First-principles data

| crystal | space group | system | method | remark | result |
|---|---|---|---|---|---|
| a-HfO₂ (6.7 OH/nm²) | - | HfCl4 adsorbed on a full inhibitor layer of benzenethiol (bound by PhSH + OH* → C6H5S* + H2O; 4.2 per nm²), less one molecule per cell,, supercell area 1.19 nm², p_gas = 10 Pa | transition-state theory on optB88-vdW//r2SCAN+rVV10 | not checked against measurements; one patch of a glass that a learned potential made; with estimated vibrations | log10 of the equilibrium fractional coverage by the intact molecule at 250 °C, ignoring reactions -3.3 |
| α-quartz SiO2 | P3221 | P on Si's site next to interstitial O, in its lowest form at each charge | hybrid DFT (HSE06) | not checked against measurements | lowest principal value of the elastic dipole tensor for q = -1, E_F = E_VBM (positive = expansive) -4.1 eV; elastic dipole tensor, middle principal component, q = -1, E_F at VBM, positive if the defect expands the lattice 5.1 eV; largest principal value of the elastic dipole tensor in charge state -1 with the Fermi level at the VBM (positive for lattice expansion) 6.2 eV |
| pristine Ru(0001) | - | surface Ru atom (bonded to H and 9 Ru, and to C of the adsorbate; level with the adsorbate-free surface's top heavy atom; one of 4 alike) beside the adsorbed product of the step ZnEt* → Zn* + Et* (earlier: ZnEt2 dissociates at its bond to Et), adsorbed at a surface density of 0.99 × 10¹⁴ per cm² | r2SCAN+rVV10 | the product may have lower forms | bond length d(Ru-H) 1.95 Å; minimum Ru–Ru bond length 2.57 Å; longest Ru–Ru bond 2.76 Å; length of the Ru-C bond to the adsorbed species 2.38 Å |
| bare Cu(111) surface | - | reaction HfCp(NMe2)3 → C11H22HfN3* + H* (by C-H scission; HfCp(NMe2)3 = (cyclopentadienyl)tris(dimethylamido)hafnium) at a full inhibitor layer of hexafluoroacetylacetone (enol) (bound by Hhfac → C5HO2F6* + ½ H2; 2.7 per nm²), less one molecule per cell,, supercell area 1.48 nm², p_gas = 10 Pa | transition-state theory on r2SCAN+rVV10 | not checked against measurements; an unconfirmed saddle; the inhibitors move aside, over an unknown barrier; with estimated vibrations | activation energy of the reaction from the adsorbed state, from the local Arrhenius slope at 250 °C 0.43 eV; log10 of the forward prefactor in s⁻¹ at 250 °C, with the adsorbed state as the initial state 12.7; log10 of the rate constant from the adsorbed state in s⁻¹ at 250 °C 8.6; log10 of the reaction probability per surface collision at 250 °C -0.1 |
| InGaZnO₄ in the amorphous phase | - | O atom (bonded to 4 Zn; 2.90 Å from the defect) at an O vacancy holding two H (charge 0; as two H on metals; the missing O was bonded to 3 In and 1 Zn; nearest metals In at 2.1 Å, In at 2.3 Å, Zn at 2.3 Å, In at 2.4 Å and Zn at 2.9 Å) | DFT (r2SCAN) | not checked against measurements; a learned potential made the glass; includes a lasting rearrangement of the glass; with the core hole its sign may differ | initial-state oxygen 1s core-electron binding energy minus its mean value in the film without defects 0.12 eV; initial-state O 1s core-level shift (CLS) from the same atom's binding energy in the pristine structure 0.12 eV |
| an isolated pair of neutral Rb atoms | - | lowest electronic state found, classical scattering by the repulsive part of the potential, by centre-of-mass energy | scalar-relativistic PBE0 | not checked against measurements | transport cross-section σ_tr at E = 100 eV 5.37 Å²; transport cross-section σ_tr at E = 300 eV 3.09 Å²; transport cross-section σ_tr at E = 1000 eV 1.55 Å²; transport cross-section σ_tr at E = 3000 eV 0.813 Å² |
| gaseous Ga(SiH2F)F2 | - | - | ωB97X-D3(BJ) | - | permanent electric dipole moment (μ) 3.12 D |
| (110) surface of silicon with every outermost atom terminated by a single hydrogen atom | - | etch step (*Si)(*SiH)2SiH + HF(g) + NH3(g) → (*Si)(*SiH)2SiF + H2(g) + NH3(g) (HF replacing H, with NH3 as the proton's relay), simulation box with 1.25 nm² in-plane area | r2SCAN+rVV10 | its k-points omit Γ, so the gap may be too wide | E_LUMO − E_vac of the slab (after the step, any gaseous product desorbed) -3.37 eV |
| overall reaction Ni(CH₂CHCH₂)₂(g) + (2/3) Si₃H₈(g) = NiSi₂(s) + 3 C₂H₂(g) + (14/3) H₂(g) | - | - | rev-vdW-DF2 | this method missed its lab check, putting depositions too far uphill | reaction energy from total electronic energies 4.66 eV; ΔG_rxn (200 °C, each gas at 1 bar) 0.35 eV; ΔG_rxn (300 °C, each gas at 1 bar) -0.40 eV; ΔG_rxn (400 °C, each gas at 1 bar) -1.17 eV |
| a-TiO₂ (4.1 OH/nm²) | - | MoO2Cl2 adsorbed on a full inhibitor layer of ethanol (bound by EtOH + OH* → C2H5O* + H2O; 4.1 per nm²), 1.46 nm² of surface per supercell | HSE06-D3(BJ)//r2SCAN+rVV10 | not checked against measurements; one patch of a glass that a learned potential made | energy of molecular adsorption, with negative values meaning bound -1.09 eV |
| amorphous Si3N4 with 4.3 NH2 and 4.3 NH per nm², carrying the product of Mo(C6H6)2 → Mo(C6H6)* + C6H6 | - | reaction Mo(C6H6)* + H2 → Mo(H2)* + C6H6 (with the co-reactant's H-H bond parted), 1.16 nm² of surface per supercell | HSE06-D3(BJ)//r2SCAN+rVV10 | not checked against measurements; a higher saddle may lie on the way; a lower path may exist; a structure isn't fully relaxed; its edge-sharing tetrahedra may be unusually reactive; its electronic state is in doubt; one patch of a glass that a learned potential made; the precursor's own reaction is doubtful; the products lie above the transition state; the saddle may be that of another motion; the slab has a lower form | transition-state energy relative to the separated reactants 1.89 eV |
| Ta(CH₃)Cl on N-terminated ε-TaN(10-11) | - | - | rev-vdW-DF2 | - | nearest surface N distance from adsorbate Ta 1.99 Å; shortest adsorbate-surface Ta-Ta bond length 2.80 Å; nearest surface Ta distance from adsorbate C 2.35 Å; nearest surface Ta distance from adsorbate H 2.17 Å; tantalum–carbon bond length in the adsorbate 2.30 Å; length of the longest C-H bond within the adsorbed species 1.13 Å |